With r2SCAN, we obtain for the 119Sn Mössbauer spectrum of Y3Pt2Sn4 (C2/m) an average Mössbauer isomer shift (IS) referenced to CaSnO3 or SnO2 of 1.79 mm/s.

Calculations on KYP4O12 (P21) with r2SCAN yield an average K Bader charge of 0.89 e, an average Y Bader charge of 2.42 e, an average P Bader charge of 3.88 e and an average O Bader charge of -1.57 e.

Calculations on Hf2ZrNiPd3As4 (Pm) with r2SCAN yield a modulus of rigidity of 58.3 GPa, a Young's modulus of elasticity of 153 GPa, a Poisson ratio (ν) of 0.32, a density of 9.67 g/cm3, an inverse volume compressibility of 137 GPa and a universal elastic anisotropy index of 0.21.

Calculations on C8H6N6O5 (P-1) with r2SCAN+rVV10 shifted to the HSE06 gap yield a refractive index for 589 nm light polarised at an angle of 16° to the a-axis of 1.57, a principal refractive index at 589 nm (axis inclined 24° to c) of 1.96 and an index of refraction at 589 nm along a principal axis tilted 22° from b of 2.04.

Calculations on Na2BeTiS4 (I-4) with r2SCAN yield an electron effective mass m* of 2.10 m₀.

With r2SCAN+U+rVV10, we obtain for Tl3VBr7 (C2) an average Tl Bader charge of 0.76 e, an average V Bader charge of 1.64 e and an average Br Bader charge of -0.56 e.

Calculations on Y4Ru2Pt (R-3m) with r2SCAN yield a CIELAB lightness L* of 79, an a* of 2, a b* (CIELAB color) of 10 and a C* value in CIELAB color space of 10.

Calculations on La2MgPd3Al4 (P-4m2) with r2SCAN yield a real part of the relative permittivity at 633 nm of -5.5 and an ε″(633 nm) of 13.

Calculations on Ba2Rh2Sn2N (C2/m) with r2SCAN yield a N(E_F) with SOC of 0.57 per eV per atom.

Calculations on C10H12Cl2CuN4O2 (P-1) with r2SCAN+rVV10 yield a pressure coefficient of the band gap dE_g/dP of -19.5 meV/GPa, a computed V(dE_g/dV) of 0.29 eV, a computed direct band gap deformation potential ∂E_g,dir/∂ln V of 0.29 eV and an inverse volume compressibility of 14.9 GPa.

Calculations on Zr4NiSi4 (C2/m) with r2SCAN yield an interband contribution to ε_2 at 0.5 eV of 40, an interband contribution to ε_2 at 0.75 eV of 36, an interband contribution to ε_2 at 1 eV of 30, an interband contribution to ε_2 at 1.25 eV of 27, an interband contribution to ε_2 at 1.5 eV of 25 and an interband contribution to ε_2 at 2 eV of 19.

With r2SCAN, we obtain for Fe5Sn (C2/m) a Fe–Fe nearest-neighbor distance of 2.44 Å and a first-neighbor distance r(Fe–Sn) of 2.60 Å.